Simulation summary

Formula  Space group  Case  Functional  Remark  Result
hexagonal AuCd (11-20) surface  P-6m2, no. 187  film 10.6 angstroms in thickness  DFT-PBE  -  near-Fermi-level density of states (DOS, window half-width ≈ 0.2 eV) 0.338 states/eV per atom
Hf2TaS2Se4  Cm  sheet, 2 layers  PBE+D3(BJ)  -  near-Fermi-level density of states (DOS, window half-width ≈ 0.2 eV) 0.308 states/eV per atom
trigonal Fe2PtNi9 (0001) surface  P-3m1, no. 164  film 12.4 angstroms in thickness  DFT-PBE  -  near-Fermi-level density of states (DOS, window half-width ≈ 0.2 eV) 1.130 states/eV per atom; degree of spin polarisation around E_F -69.56 %; maximum atom-resolved spin moment 3.075 μB
tetragonal GaSb (gallium antimonide)  I-4m2, no. 119  (100) surface plane, film 10.9 angstroms in thickness  DFT-PBE  -  near-Fermi-level density of states (DOS, window half-width ≈ 0.2 eV) 0.463 states/eV per atom
cubic NiSi2 (nickel disilicide)  Fm-3m, no. 225  -  DFT-PBE  -  near-Fermi-level density of states (DOS, window half-width ≈ 0.2 eV) 0.295 states/eV per atom; average band velocity magnitude at E_F 6.606 10⁵ m/s
Pt  Fm-3m  (001) surface, 7.9 Å film  DFT-r2SCAN  -  near-Fermi-level density of states (DOS, window half-width ≈ 0.2 eV) 1.693 states/eV per atom
rutile VO2  P42/mnm  -  DFT-PBE  -  near-Fermi-level density of states (DOS, window half-width ≈ 0.2 eV) 0.484 states/eV per atom; degree of spin polarisation around E_F 91.77 %; maximum atom-resolved spin moment 1.039 μB
orthorhombic HfTiN  Cmmm, no. 65  -  DFT-PBE  -  near-Fermi-level density of states (DOS, window half-width ≈ 0.2 eV) 0.467 states/eV per atom
RuB2 (ruthenium diboride)  -  thin film exposing the (100) face, slab thickness of about 7 Å  DFT-PBEsol  -  near-Fermi-level density of states (DOS, window half-width ≈ 0.2 eV) 0.295 states/eV per atom
MnTiS2Br2  Pmm2  sheet, 1 layer  rev-vdW-DF2  -  near-Fermi-level density of states (DOS, window half-width ≈ 0.2 eV) 0.545 states/eV per atom; degree of spin polarisation around E_F 33.65 %; maximum atom-resolved spin moment 3.862 μB
PtNiSi2  -  thin film exposing the (010) face, approximately 12 Å thick, indexed in the ordered unit cell, with Pd on the outermost Pt sites  DFT-PBE  -  near-Fermi-level density of states (DOS, window half-width ≈ 0.2 eV) 0.465 states/eV per atom
L12 AuAg3 (111) surface  Pm-3m, no. 221  film 4.7 angstroms in thickness  DFT-PBEsol  doubtful  near-Fermi-level density of states (DOS, window half-width ≈ 0.2 eV) 0.259 states/eV per atom
CoCu  P-6m2  (11-20) surface, 6.2 Å film  vdW-DF-cx  -  near-Fermi-level density of states (DOS, window half-width ≈ 0.2 eV) 1.186 states/eV per atom; degree of spin polarisation around E_F -73.29 %; maximum atom-resolved spin moment 1.901 μB
FeB-type TiSi  Pnma  (100) surface, 6.5 Å film  WC  doubtful  near-Fermi-level density of states (DOS, window half-width ≈ 0.2 eV) 0.530 states/eV per atom
CuPt-ordered InGaSb2  R3m  (11-20) surface, 6.6 Å film  DFT-PBEsol  -  near-Fermi-level density of states (DOS, window half-width ≈ 0.2 eV) 0.083 states/eV per atom
tetragonal Mn2ZnAl (110) surface  P4/mmm, no. 123  film 7.7 angstroms in thickness  DFT-PBEsol  -  near-Fermi-level density of states (DOS, window half-width ≈ 0.2 eV) 0.888 states/eV per atom; degree of spin polarisation around E_F -35.78 %; maximum atom-resolved spin moment 3.226 μB